{"formula": "IrSiTe(100)", "sg": "#14", "case": "thickness t = 11.5 Å", "xc": "HSE06", "electron affinity [eV]": 4.67}
{"formula": "ordered W0.8Mo0.2Si2", "sg": "#12", "xc": "PBEsol", "average volume per atom [A^3/atom]": 13.3}
{"formula": "half-Heusler ZrPdGe(110)", "case": "thickness t = 6.5 Å", "xc": "r²SCAN", "work function Φ [eV]": 4.05}
{"formula": "SnAsTe3", "case": "Pb substituting for As in a sheet, 1 in 7", "xc": "PET-OMat-S (machine-learned potential)", "substitution energy [eV]": -0.53}
{"formula": "Ba3Cu6SiGe2", "sg": "#12", "xc": "r²SCAN", "mean nearest-neighbour (NN) distance of silicon for a coordination number of 6 [Å]": 2.427, "mean nearest-neighbour (NN) distance of germanium for a coordination number of 6 [Å]": 2.477}
{"formula": "Sr2MgAu(110)", "sg": "#123", "case": "thickness t = 13.4 Å", "xc": "r²SCAN", "remark": "doubtful", "D(E) averaged from about 0.2 eV below to about 0.2 eV above EF [states/eV per atom]": 0.904}
{"formula": "AgZnBi", "sg": "#12", "case": "neutral Zn-on-Bi antisite (ZnBi), relative to the pure elements, supercell of 24 atoms", "xc": "r²SCAN", "remark": "doubtful: it includes the strain energy of another functional's geometry", "energy of formation [eV]": 0.16}
{"formula": "B20 PtAl", "sg": "P213", "case": "V substituting for Al, 1 in 32", "xc": "HSE06", "substitution energy [eV]": 1.93}
{"formula": "Hf8C2N3", "sg": "C2/m", "xc": "HISS", "calculated bandgap [eV]": 0.00}
{"formula": "RbMgSb", "sg": "P4/nmm", "xc": "PET-OMAD-S (machine-learned potential)", "G_Hill [GPa]": 12.94, "aggregate Young's modulus Y (VRH) [GPa]": 32.24, "elastic stiffness coefficient c11 [GPa]": 45.56, "elastic stiffness coefficient c12 [GPa]": 8.88, "elastic stiffness coefficient c13 [GPa]": 13.03, "elastic stiffness coefficient c33 [GPa]": 30.95}
{"formula": "fcc nickel", "case": "substitutional Be impurity (BeNi), on 1 of 27 sublattice sites", "xc": "r²SCAN", "lattice constant a [Å]": 3.467, "mean distance between the dopant and its 12 nearest neighbours [Å]": 2.423, "per-atom volume change ΔV/V0 [%]": -1.011}
{"formula": "TiIr4Al5(110)", "sg": "#123", "case": "thickness t = 8.3 Å", "xc": "rev-vdW-DF2", "remark": "doubtful: it includes the strain energy of another functional's geometry", "surface energy per unit area [J m-2]": 2.16}
{"formula": "Cu2Si", "sg": "#189", "case": "neutral interstitial H (H_i), 27-atom host supercell", "xc": "r²SCAN", "largest displacement magnitude among host-lattice atoms [Å]": 0.186}
{"formula": "Ti4Co7Ge6", "sg": "Im-3m", "case": "Ga substituting for Co (6-fold site), 1 in 14", "xc": "PBEsol", "D(E) averaged from about 0.4 eV below to about 0.4 eV above EF [states/eV per atom]": 0.889}
{"formula": "ordered PbSe0.625Te0.375", "sg": "#10", "case": "Al atom occupying a Pb lattice site (AlPb) (site 3 of 4), on 1 of 16 sublattice sites", "xc": "rev-vdW-DF2", "calculated widest band gap in the vicinity of the Fermi level [eV]": 0.293, "calculated ε(lowest unoccupied) − ε(highest occupied) [eV]": 0.000}
{"formula": "germanium phosphide", "sg": "#160", "case": "two-dimensional (2D) nanosheet, 1L", "xc": "PBEsol", "electron affinity [eV]": 4.46}